The etch step (*O)3SiH + H2O(g) → (*O)3Si(OH) + H2(g) (H2O replacing H) on α-cristobalite SiO2(101) with 4.9 single silanols per nm² (1.63 nm² cell) was studied in r2SCAN+rVV10 (remark: charges from the smooth valence density), where its transition-state Bader charge q of the reacting silicon atom equals 3.20 e and its transition-state Bader charge q of the reacting oxygen atom equals -1.41 e.